First-principles data

rhombohedral Mg2Co3Ga intermetallic (space group R-3m, rhombohedral)
functional: HSE06
remark: doubtful
enthalpy of formation: -0.30 eV atom⁻¹

PtNiCu2 (space group I4/mmm)
functional: r²SCAN
enthalpy of formation: -0.06 eV atom⁻¹

BeCuGaSe3 (space group Cm)
functional: SevenNet-0+D3(BJ) (machine-learned potential)
enthalpy of formation: -0.55 eV atom⁻¹

CoPt2Al4 (space group R-3m)
functional: PBEsol
enthalpy of formation: -0.89 eV atom⁻¹

tetragonal CaLa2NSb (space group P4/mmm, tetragonal)
functional: PET-MAD-S 1.6 (machine-learned potential)
enthalpy of formation: -1.21 eV atom⁻¹

tetragonal HgZnSn2Bi4 intermetallic (space group I-4, tetragonal)
functional: HSE06
enthalpy of formation: 0.06 eV atom⁻¹

AgIn2GaF6 (space group P-3m1)
functional: PBEsol
enthalpy of formation: -1.84 eV atom⁻¹

rhombohedral CGaLuO (space group R-3m, rhombohedral)
functional: r²SCAN
enthalpy of formation: -1.58 eV atom⁻¹

trigonal BaMgO8Si2Zn2 (space group P-3, trigonal)
functional: BLYP
enthalpy of formation: -2.60 eV atom⁻¹

orthorhombic In2GaAs3 (indium gallium arsenide) (space group Cmc2_1, orthorhombic)
functional: PET-MAD-S 1.6 (machine-learned potential)
enthalpy of formation: -0.38 eV atom⁻¹

orthorhombic YCu3Zn2 intermetallic (space group Cmmm, orthorhombic)
functional: PET-MAD-S 1.6 (machine-learned potential)
enthalpy of formation: -0.30 eV atom⁻¹

In2GaAl2Sb5 (space group Imm2)
functional: PET-MAD-S 1.6+D3(BJ) (machine-learned potential)
enthalpy of formation: -0.20 eV atom⁻¹